Ta3NbC4 in Cmmm, +3% biaxial strain in the (001) plane
functional: PBEsol
density of states N(E) averaged over approximately EF ± 0.2 eV: 0.343 states/eV per atom
strain energy per atom: 38.25 meV/atom
average in-plane stress (tensile positive): 18.28 GPa

TiSSe, sheet, ε_biax = +2.4% in plane
functional: PBE
density of states N(E) averaged over approximately EF ± 0.2 eV: 0.151 states/eV per atom
strain energy per atom: 9.726 meV/atom
avg. in-plane σ2D (tension > 0): 1.853 N/m

PdNiGe in P4/nmm
functional: WC
density of states N(E) averaged over approximately EF ± 0.2 eV: 0.163 states/eV per atom

TmNi2Si2 in I4/mmm
functional: PBE
remark: doubtful
density of states N(E) averaged over approximately EF ± 0.2 eV: 2.493 states/eV per atom
spin polarization P close to the Fermi level: -72.83 %

Ti (titanium) in Im-3m, 3 GPa
functional: r2SCAN
density of states N(E) averaged over approximately EF ± 0.2 eV: 2.128 states/eV per atom
mean carrier speed at the Fermi energy: 3.128 10⁵ m/s

CuSe (copper monoselenide) in Fm-3m
functional: PBEsol
density of states N(E) averaged over approximately EF ± 0.2 eV: 0.515 states/eV per atom
mean carrier speed at the Fermi energy: 8.317 10⁵ m/s

VWCP in R3m
functional: PW91
density of states N(E) averaged over approximately EF ± 0.2 eV: 0.523 states/eV per atom
mean carrier speed at the Fermi energy: 3.438 10⁵ m/s

VNbCN in P3m1
functional: PBEsol
density of states N(E) averaged over approximately EF ± 0.2 eV: 0.647 states/eV per atom
mean carrier speed at the Fermi energy: 2.816 10⁵ m/s

HfZr2TiSi4 in Pmm2, 12 GPa
functional: PBE
density of states N(E) averaged over approximately EF ± 0.2 eV: 0.452 states/eV per atom

In2BSb3 in P-3m1
functional: PBEsol
density of states N(E) averaged over approximately EF ± 0.2 eV: 0.446 states/eV per atom

MoCo2Si6 in P-3m1, 5 GPa
functional: PBEsol
density of states N(E) averaged over approximately EF ± 0.2 eV: 0.369 states/eV per atom

Fe2CoNiB4 in Pm
functional: PW91
density of states N(E) averaged over approximately EF ± 0.2 eV: 0.525 states/eV per atom

MoVS4 in P-6m2
functional: LDA
density of states N(E) averaged over approximately EF ± 0.2 eV: 0.514 states/eV per atom
largest on-site spin moment: 0.002 μB

TaNbAsP in Imm2, -3% (001) biaxial strain
functional: PBE
density of states N(E) averaged over approximately EF ± 0.2 eV: 0.148 states/eV per atom
strain energy per atom: 34.01 meV/atom
average in-plane stress (tensile positive): -10.86 GPa

rock-salt titanium mononitride
functional: PW91
density of states N(E) averaged over approximately EF ± 0.2 eV: 0.406 states/eV per atom
mean carrier speed at the Fermi energy: 7.282 10⁵ m/s

BaNiSnTe4 in I-4, -0.75% biaxial strain in the (001) plane
functional: PBE
density of states N(E) averaged over approximately EF ± 0.2 eV: 0.429 states/eV per atom
strain energy per atom: 0.500 meV/atom
average in-plane stress (tensile positive): -0.284 GPa

HfSnS4 in R-3m
functional: PBEsol
density of states N(E) averaged over approximately EF ± 0.2 eV: 0.542 states/eV per atom

WTi3Si4 in Pmm2, 8 GPa
functional: LAK
density of states N(E) averaged over approximately EF ± 0.2 eV: 0.403 states/eV per atom

ErS in Fm-3m
functional: PBE
remark: not the ground state
density of states N(E) averaged over approximately EF ± 0.2 eV: 3.610 states/eV per atom
mean carrier speed at the Fermi energy: 0.606 10⁵ m/s
spin polarization P close to the Fermi level: -94.40 %
largest on-site spin moment: 2.311 μB

AgNiSn2 in P-3m1
functional: PBEsol
density of states N(E) averaged over approximately EF ± 0.2 eV: 0.449 states/eV per atom
mean carrier speed at the Fermi energy: 7.467 10⁵ m/s

CuPTe2 in R-3m
functional: r²SCAN+D3(BJ)-ATM+SOC
density of states N(E) averaged over approximately EF ± 0.2 eV: 0.343 states/eV per atom

NbWTe4 in P-6m2, -3% biaxial strain in (0001), no Poisson relaxation
functional: r2SCAN
density of states N(E) averaged over approximately EF ± 0.2 eV: 0.611 states/eV per atom

WCu in Cmmm, on the lattice of WAg
functional: PBEsol
density of states N(E) averaged over approximately EF ± 0.2 eV: 0.734 states/eV per atom
mean carrier speed at the Fermi energy: 5.269 10⁵ m/s

NbMoSe4 in P-6m2, -2.4% (0001) biaxial strain
functional: WC
density of states N(E) averaged over approximately EF ± 0.2 eV: 0.490 states/eV per atom